DFT results

According to PBE0, rhombohedral LuCdF₅ (R3̄) has an electronic permittivity of 2.41, a lowest optical vibration at Γ of 49 cm⁻¹ and a highest vibration at Γ, with the longitudinal shift of 545 cm⁻¹.

At the r2SCAN level, Hg3MoO4 (P2/c) shows an electronic permittivity of 8.62.

At the r2SCAN level, cubic ordered GaSb₀.₂₅As₀.₇₅ (P4̄3m) shows an electronic permittivity of 12.97.

According to r2SCAN, trigonal Ba₁₂Hf₆Zr₅TiO₃₆ (P3̄m1) has an electronic permittivity of 4.51, a lowest optical vibration of 40 cm⁻¹ and a highest vibration at Γ, with the longitudinal shift of 815 cm⁻¹.

In experiments on WO3 (phase not stated), the electronic permittivity is 5 (298 K, evaporated film). At the r2SCANh level, WO3 (P21/c) shows an electronic permittivity of 4.95, a lowest optical vibration at Γ of 58 cm⁻¹, a highest vibration at Γ, with the longitudinal shift of 1095 cm⁻¹, a static birefringence of 3.99 and a lowest polar vibration of 124 cm⁻¹.

According to r2SCANh, triclinic Y₇Ta₃O₁₈ (P1̄) has an electronic permittivity of 4.21, a lowest optical vibration at Γ of -175 cm⁻¹ and a highest vibration at Γ, with the longitudinal shift of 874 cm⁻¹.

Measurements on BeO (P63mc) find an electronic permittivity of 2.95 (square of refractive index). According to r2SCAN, wurtzite BeO has an electronic permittivity of 2.95, a lowest optical vibration at Γ of 340 cm⁻¹, a highest vibration at Γ, with the longitudinal shift of 1112 cm⁻¹ and a mean frequency of the polar vibrations of 720 cm⁻¹.

According to HSEsol, tetragonal ZnGaAlSiAs₄ (I4̄) has an electronic permittivity of 9.83, a lowest optical vibration at Γ of 84 cm⁻¹ and a highest vibration at Γ, with the longitudinal shift of 415 cm⁻¹.

At the r2SCANh level, trigonal NaTaWO₆ (P3) shows an electronic permittivity of 3.68, a lowest optical vibration at Γ of 107 cm⁻¹ and a highest vibration at Γ, with the longitudinal shift of 872 cm⁻¹.

According to HSE06+D3, Li2Sn2Te3 (R-3m) has an electronic permittivity of 15.79, a lowest optical vibration at Γ of 48 cm⁻¹ and a highest vibration at Γ, with the longitudinal shift of 356 cm⁻¹.

At the r2SCAN level, orthorhombic Li₃MgZrNb₃W₄O₂₄ (Pmm2) shows an electronic permittivity of 4.87, a lowest optical vibration at Γ of -81 cm⁻¹ and a highest vibration at Γ, with the longitudinal shift of 971 cm⁻¹.

According to r2SCAN, Na2CdSnS4 (Pmn21) has an electronic permittivity of 4.06.

At the r2SCAN level, hexagonal InS (P6₃mc) shows an electronic permittivity of 6.26.

At the r2SCANh level, hexagonal Sr₃Ta₆Si₄O₂₆ (P6̄2m) shows an electronic permittivity of 3.61, a lowest optical vibration at Γ of 45 cm⁻¹ and a highest vibration at Γ, with the longitudinal shift of 1216 cm⁻¹.

At the HSEsol level, Ta2Mo2O11 (P-1) shows an electronic permittivity of 4.59, a lowest optical vibration at Γ of 41 cm⁻¹, a highest vibration at Γ, with the longitudinal shift of 1094 cm⁻¹ and a mean frequency of the polar vibrations of 145 cm⁻¹.

According to HSE06, ScNb3O6 (R-3c) has an electronic permittivity of 8.74, a lowest optical vibration at Γ of 85 cm⁻¹ and a highest vibration at Γ, with the longitudinal shift of 742 cm⁻¹.

According to r2SCANh, monoclinic LaAsS₃ (P2₁/m) has an electronic permittivity of 6.90, a lowest optical vibration at Γ of -21 cm⁻¹ and a highest vibration at Γ, with the longitudinal shift of 419 cm⁻¹.

At the HSE06 level, orthorhombic CuBSe₂ (Pna2₁) shows an electronic permittivity of 7.58, a lowest optical vibration at Γ of 71 cm⁻¹ and a highest vibration at Γ, with the longitudinal shift of 659 cm⁻¹.

According to PBEsol, Hf7SnO16 (I-4m2) has an electronic permittivity of 5.19, a lowest optical vibration at Γ of 81 cm⁻¹, a highest vibration at Γ, with the longitudinal shift of 725 cm⁻¹ and a mean frequency of the polar vibrations of 114 cm⁻¹.

According to r2SCAN, orthorhombic NaCd₂AlTe₄ (Pmn2₁) has an electronic permittivity of 6.15.

At the HSE06 level, CaZn2Ti2Ta2O12 (R-3) shows an electronic permittivity of 4.16, a lowest optical vibration at Γ of 64 cm⁻¹ and a highest vibration at Γ, with the longitudinal shift of 784 cm⁻¹.

According to r2SCANh, monoclinic WSiO₅ (C2/c) has an electronic permittivity of 4.15, a lowest optical vibration at Γ of -224 cm⁻¹ and a highest vibration at Γ, with the longitudinal shift of 1166 cm⁻¹.

At the r2SCANh level, orthorhombic Pb₄La₄Ti₇O₂₄ (Cmce) shows an electronic permittivity of 5.29, a lowest optical vibration at Γ of -125 cm⁻¹ and a highest vibration at Γ, with the longitudinal shift of 907 cm⁻¹.

According to HSE06, monoclinic CaCuZnTa₂N₅ (Cc) has an electronic permittivity of 6.09, a lowest optical vibration at Γ of 34 cm⁻¹ and a highest vibration at Γ, with the longitudinal shift of 903 cm⁻¹.

According to r2SCAN, Li4LuSc3C2O4 (R-3m) has an electronic permittivity of 8.15, a lowest optical vibration at Γ of 119 cm⁻¹, a highest vibration at Γ, with the longitudinal shift of 709 cm⁻¹, a lowest polar vibration of 147 cm⁻¹ and a static birefringence of 3.66.

At the r2SCAN level, cubic Pb₆ZrTe₈ (Fm3̄m) shows an electronic permittivity of 18.25.